DFT results

Compound & Symmetry & System & Theory & Remark & mh* (harmonic average over directions) [mₑ] \\
\hline
BiSbS2I2 & Pmn21 & sheet, 1 layer & rev-vdW-DF2 & doubtful: the k-points may have missed a band edge, or a crossing of bands & 0.844 \\